Compound; Space group; Case; Functional; Remark; Result
ZnAmPO; No. 166; -; DFT (r2SCAN); -; "Drude plasma energy ħΩ_p 1.09 eV; √⟨v_F²⟩ 1.39 ×10⁵ m/s; resistivity–mean free path product (ρλ) 66.7 ×10⁻¹⁶ Ω m²; lowest Drude plasma frequency 0.83 eV; maximum plasma frequency 1.19 eV; product of resistivity and electron mean free path along the most favourable axis 61.6 ×10⁻¹⁶ Ω m²"
CuLa3N; No. 62; -; DFT (r2SCAN); -; "average atomic basin volume of lanthanum from Bader analysis 25.7 Å3; average atomic basin volume of copper from Bader analysis 31.3 Å3; average atomic basin volume of nitrogen from Bader analysis 15.7 Å3"
Sc8C2O; No. 12; -; DFT (r2SCAN); -; "partial DOS of Sc 3d states at EF per eV and Sc atom 0.50; partial DOS of C 2p states at EF per eV and C atom 0.071; partial DOS of O 2p states at EF per eV and O atom 0.018"
UHSI; No. 160; -; r2SCAN+rVV10; -; electron effective mass in the ab plane 5.5 m_0
Al4ScLa; No. 166; -; DFT (r2SCAN); -; "Drude plasma energy ħΩ_p 2.85 eV; √⟨v_F²⟩ 3.07 ×10⁵ m/s; resistivity–mean free path product (ρλ) 20.6 ×10⁻¹⁶ Ω m²; lowest Drude plasma frequency 2.84 eV; maximum plasma frequency 2.87 eV; product of resistivity and electron mean free path along the most favourable axis 19.1 ×10⁻¹⁶ Ω m²"
CrSiSe3; R-3; -; r2SCAN+rVV10; -; incompressibility 37 GPa
Na2TlMnCl6; R3; -; r2SCAN+U+rVV10; -; electron effective mass in the ab plane 1.5 m_0
CuNi4Y2Sb3; No. 115; -; DFT (r2SCAN); -; mass per unit volume 7.82 g/cc
CoV2Te6; C2/m; -; r2SCAN+rVV10; -; total DOS at the Fermi energy calculated with SOC 0.47 per eV per atom
PtRuV2; No. 12; -; DFT (r2SCAN); -; "Ru quadrupolar coupling magnitude 24.0 MHz; highest nuclear quadrupole resonance frequency of ruthenium 7.01 MHz"
Ni5P2; No. 185; -; DFT (r2SCAN); -; volume per atom 10.6 Å^3/atom
CuGdSrSe3; No. 62; -; r2SCAN+rVV10; -; ΔE to next VB (same spin) 0.01 eV
Sn2Au3Yb2; No. 166; Sn-119 Mossbauer data; DFT (r2SCAN); -; average Mössbauer isomer shift (IS) referenced to CaSnO3 or SnO2 1.84 mm/s
BeCs2O2; No. 14; -; DFT (r2SCAN); -; "me* at 11° from the (100) plane normal 0.39 m_0; electron effective mass me* at 11° from c 0.44 m_0; effective mass of electrons along the crystallographic b axis 0.45 m_0"
Ga9Pt2Tb3; No. 71; -; DFT (r2SCAN); metallic, and in good metals electrons carry most of the heat; "Pugh ratio (K/G) 1.65; longitudinal acoustic velocity 4.32 km/s; shear wave velocity 2.50 km/s; average acoustic velocity 2.78 km/s; θ_Debye 314 K; lower limit of lattice thermal conductivity 0.75 W/m·K"
NpMnBr6; No. 148; -; r2SCAN+U+rVV10; -; average electron effective mass 7.30 m_0